Simulation summary

The Ta–vacancy complex (Ta_Zr–V_O) in monoclinic ZrO₂ (q = -1, 4-fold coordinated O site, host O–Zr bond lengths 2.15–2.27 Å) was studied in r2SCAN (remark: the vacancy's electrons may be shared out unevenly), where its net Bader charge of one oxygen atom located 3.8 Å from the centre of the defect equals -1.31 e, its net Bader charge of one zirconium atom located 3.9 Å from the centre of the defect equals 2.64 e, its net Bader charge of one zirconium atom located 4.3 Å from the centre of the defect equals 2.63 e, its net Bader charge of one oxygen atom located 4.3 Å from the centre of the defect equals -1.31 e, its net Bader charge of one zirconium atom located 4.4 Å from the centre of the defect equals 2.64 e and its net Bader charge of one zirconium atom located 4.9 Å from the centre of the defect equals 2.65 e.

Within optB88-vdW//rev-vdW-DF2, the elementary step CH₃CH(CH₃)OH* → CH₃C(CH₃)OH* + H* on Ir(111) precovered with 1.9 cyclopentadienyl groups per nm² (slab area 1.61 × 10⁻¹⁴ cm² per cell) (remark: the same calculation in rev-vdW-DF2 missed its lab check on clean surfaces' barriers; the layer has a lower arrangement that the search missed) is found to have a forward barrier Ea,fwd, referenced to the adsorbed reactant of 0.86 eV.

a short-circuited Cr(111)/wurtzite AlN(0001)/Cr(111) capacitor (sharp-interface monodomain model, 8 cation planes, Cr (bcc, Im-3m) strained to the film's in-plane cell) was studied in spin-polarized r2SCAN+rVV10 on geometries relaxed without spin (remark: the same calculation in r2SCAN+rVV10 missed its lab check; an electrode reconstructed; includes any change in the interface's bonding), where its change in the interfacial barrier EC − EF on ferroelectric switching (P away from minus toward the electrode) equals -0.42 eV.

Within LC-ωPBE, an undercoordinated Si atom with three C neighbours near the interface of 4H-SiC/SiO₂ on the polar faces of the 4H-SiC (0.8 Å into the 4H-SiC from interface 1, the Si face, (0001), of 4H-SiC against SiO2, total charge 0, reaction: Si• + H2 → Si-H + H) (remark: one path at one site in one model; the same calculation in HSE06 missed its lab check) is found to have an E(separated products) − E(separated reactants) of 0.81 eV.